Simulation summary

Compound	System	Theory	Remark	Closest Al···O contact, Al of the molecule to O of the surface [Å]	Δz of the precursor's Al from the undisturbed layer's top heavy atom, positive above it [Å]	net Bader charge of the adsorbed molecule [e]
a-SiO₂ with a surface OH coverage of 4.1 per nm²	triethylaluminium adsorbed on a full inhibitor layer of (dimethylamino)trimethylsilane (bound by SiMe3(NMe2) + H* → SiC3H9* + C2H7N; 2.8 per nm²), less one molecule per cell,, A = 1.45 nm² per cell	r2SCAN+rVV10	one patch of a glass that a learned potential made; the slab has a lower form	2.05	-0.2	0.03